{"formula": "quartz (SiO2)", "sg": "P3221", "case": "F substitutional on O, net spin moment: 1 μB for charge 0, 0 μB for charge -1, metastable defect configuration for charge 0", "xc": "HISS", "remark": "one charge is never the lowest (negative U); it has rearranged away from the named sites; one vibration describes it poorly; such values missed their lab check", "electron–phonon coupling strength (Huang–Rhys factor) in charge state 0, from the geometry of charge state -1": 120, "effective phonon energy ħΩ in charge state 0, along the 0/-1 configuration coordinate [meV]": 24, "electron–phonon coupling strength (Huang–Rhys factor) in charge state -1, from the geometry of charge state 0": 86, "effective phonon energy ħΩ in charge state -1, along the 0/-1 configuration coordinate [meV]": 35, "spectral width of the emission at T = 0 K (h⁺ capture, initial q = -1) [eV]": 0.67}
{"formula": "the reaction CHOH* → COH* + H* on Si-terminated tetragonal MoSi2(112)", "xc": "harmonic transition-state theory on r²SCAN+rVV10//rev-vdW-DF2", "remark": "the same calculation in rev-vdW-DF2 missed its lab check on barriers", "300 °C reverse rate constant per site at unit coverages, log10(k/s⁻¹)": 2.3}